## GaN(0001) with 0.75 ML OH + 0.25 ML H2O on the surface Ga atoms, reaction O-H* + MoCl5 → O-MoCl4* + HCl, A = 1.05 nm² per cell
rev-vdW-DF2//r2SCAN+rVV10 results
remark: r2SCAN+rVV10 missed its lab check on barriers; a higher saddle may lie on the way; other bonds change too; the polar slab has an unscreened field; the slab has a lower form
ETS relative to the separated reactants: -0.52 eV

## disordered RuO2 on Ru(0001) with an OH density of 3.8 nm⁻² (ruthenium native-oxide model), reaction Ru(tmm)(CO)3 → Ru(tmm)(CO)2* + CO (Ru(tmm)(CO)3 = tricarbonyl(trimethylenemethane)ruthenium) at a full inhibitor layer of acetylacetone (enol) (bound by Hacac + OH* → C5H7O2* + H2O; 2.5 per nm²), cell footprint 1.57 nm², gas pressure set to 10 Pa
transition-state theory on r2SCAN+rVV10 results
remark: not checked against measurements; from a constrained structure, not a true saddle; its electronic state is in doubt; one patch of a glass that a learned potential made; the constraint may raise the top; the true top may be higher; with estimated vibrations
Arrhenius activation energy of the reaction from the adsorbed state at 250 °C: 1.43 eV
base-10 logarithm of the unimolecular rate constant from the adsorbed state in s⁻¹ at 250 °C: -0.9
lg of the reactive collision probability at the surface at 250 °C: -10.1

## clean c-TaN(100), distorted, reaction [C5H4N]* + MoO2Cl2 → Cl* + [C5H4N]MoO2Cl* at a full inhibitor layer of pyridine (bound by pyridine → C5H4N* + ½ H2; 5.2 per nm²), cell footprint 1.54 nm², gas pressure set to 10 Pa
transition-state theory on r2SCAN+rVV10 results
remark: not checked against measurements; a higher saddle may lie on the way; from a constrained structure, not a true saddle; the adsorbed precursor is ionized, so this holds only at about one per cell; the ideal slab's distortion is peculiar to this cell; the reference layer relaxed to a lower form; the top is only an upper limit; the top may be a constrained point on the way into the layer; with estimated vibrations
base-10 logarithm of the Arrhenius A factor for reaction from the adsorbed precursor state in s⁻¹ at 400 °C: 9.9
base-10 logarithm of the unimolecular rate constant from the adsorbed state in s⁻¹ at 400 °C: -14.6

## amorphous Al2O3 with 7.2 OH/nm², WOCl4 adsorbed on a full inhibitor layer of aniline (bound by aniline + OH* → C6H6N* + H2O; 4.5 per nm²), cell footprint 1.11 nm², gas pressure set to 10 Pa
transition-state theory on optB88-vdW//r2SCAN+rVV10 results
remark: not checked against measurements; one patch of a glass that a learned potential made; the slab has a lower form; with estimated vibrations
common logarithm of the fraction of sites occupied by the intact molecule at equilibrium at 400 °C, disregarding reactions: -8.7

## amorphous SiO2 with 4.1 OH/nm², H2O adsorbed on a full inhibitor layer of butyltrihydroxysilane (bound by Si(nBu)(OH)3 + H* → SiC4H11O2* + H2O; 2.8 per nm²), A = 1.45 nm² per cell
transition-state theory on rev-vdW-DF2//r2SCAN+rVV10 results
remark: r2SCAN+rVV10 missed its lab check on layers' densities and losses; one patch of a glass that a learned potential made; the slab has a lower form
Arrhenius parameter Ea of molecular desorption at 250 °C: 0.65 eV
log10[k_des,mol (s⁻¹)] at 150 °C: 8.3
log10[k_des,mol (s⁻¹)] at 250 °C: 9.8
log10[k_des,mol (s⁻¹)] at 350 °C: 10.8
log10[k_des,mol (s⁻¹)] at 450 °C: 11.5

## bare Cu(111) slab, HfCl4 adsorbed on a full inhibitor layer of 1-hexene (bound by BuCHCH2 → C6H11* + ½ H2; 2.7 per nm²), A = 1.48 nm² per cell
r2SCAN+rVV10 results
minimum interatomic distance between Hf of the adsorbed molecule and H of the inhibitor layer: 3.09 angstrom
Hf height of the precursor above the pristine layer's top heavy atom: 0.5 angstrom
net QTAIM (Bader) charge of the adsorbed species: -0.02 e

## H-capped germanium (100)-(2×1) surface, one H on each atom of the dimers, reaction Ge-H* + PH2(tBu) → Ge-PH(tBu)* + H2 (PH2(tBu) = (tert-butyl)phosphine), cell footprint 1.28 nm², gas pressure set to 10 Pa
transition-state theory on ωB97M-V//r2SCAN+rVV10 results
remark: r2SCAN+rVV10 missed its lab check on sticking probabilities; with estimated vibrations
Arrhenius activation energy of the reaction from the adsorbed state at 250 °C: 2.32 eV
base-10 logarithm of the unimolecular rate constant from the adsorbed state in s⁻¹ at 250 °C: -10.5
log10 of the rate constant of the reverse reaction in s⁻¹ at 250 °C: -10.3
lg of the reactive collision probability at the surface at 250 °C: -23.4

## bare W(110) slab, reaction Mo(MeCp)(CO)2(NO) → O* + C8H7MoNO2* (Mo(MeCp)(CO)2(NO) = dicarbonyl(methylcyclopentadienyl)(nitrosyl)molybdenum) at a full inhibitor layer of aniline (bound by aniline → C6H6N* + ½ H2; 2.7 per nm²), less one molecule per cell,, cell footprint 1.48 nm², gas pressure set to 10 Pa
transition-state theory on r2SCAN+rVV10 results
remark: not checked against measurements; an upper limit; with estimated vibrations
common logarithm of the net per-site reaction rate in s⁻¹ at 150 °C, competition from other reactions ignored: 4.2
common logarithm of the net per-site reaction rate in s⁻¹ at 250 °C, competition from other reactions ignored: 4.2
common logarithm of the net per-site reaction rate in s⁻¹ at 350 °C, competition from other reactions ignored: 4.1

## wurtzite CoO(0001) with 5.7 bridging OH per nm² (a model of native cobalt oxide), reaction SiMe2(NMe2)2 → SiMe2(NMe2)* + NMe2* (SiMe2(NMe2)2 = bis(dimethylamino)dimethylsilane), A = 1.40 nm² per cell
rev-vdW-DF2//r2SCAN+rVV10 results
remark: r2SCAN+rVV10 missed its lab check on barriers; includes a rearrangement of the surface; this method nearly closes the oxide's gap
activation barrier relative to the adsorbed state: 0.69 eV

## amorphous MoO3 with 4.1 OH per nm² (a model of molybdenum's native oxide), carrying the product of Ru(chd)(CO)3 → Ru(chd)(CO)2* + CO, reaction Ru(chd)(CO)2* + H2 → Ru(chd)(CO)(H2)* + CO, A = 1.46 nm² per cell
rev-vdW-DF2//r2SCAN+rVV10 results
remark: not checked against measurements; one patch of a glass that a learned potential made; the precursor's own reaction is doubtful
overall reaction energy, separated reactants to separated products: 1.24 eV

## amorphous HfO2 at an OH density of 6.7 per nm² on which Ru(dmpd)2 has reacted with a surface O-H* to give O-Ru(dmpd)* and Hdmpd, reaction Ru(dmpd)* + H2 → RuH(dmpd)* + H* (with that H on an atom that held the fragment), A = 1.19 nm² per cell
optB88-vdW//r2SCAN+rVV10 results
remark: not checked against measurements; one patch of a glass that a learned potential made; the precursor's own reaction is doubtful; the product is barely a minimum
ΔEr for forming the adsorbed products from the non-interacting reactants: 0.65 eV

## F-terminated TiN(111) (a full F monolayer on the sites of the next N layer), reaction F* + Hf(NEtMe)4 → NEtMe* + HfF(NEtMe)3 (Hf(NEtMe)4 = tetrakis(ethylmethylamido)hafnium), cell footprint 0.93 nm², gas pressure set to 10 Pa
transition-state theory on rev-vdW-DF2//r2SCAN+rVV10 results
remark: this method missed its lab check on sticking probabilities; a higher saddle may lie on the way; a structure isn't fully relaxed; crowded by its periodic images
common logarithm of the net per-site reaction rate in s⁻¹ at 150 °C, competition from other reactions ignored: -22.7
common logarithm of the net per-site reaction rate in s⁻¹ at 250 °C, competition from other reactions ignored: -19.5
common logarithm of the net per-site reaction rate in s⁻¹ at 350 °C, competition from other reactions ignored: -17.3
common logarithm of the net per-site reaction rate in s⁻¹ at 450 °C, competition from other reactions ignored: -15.6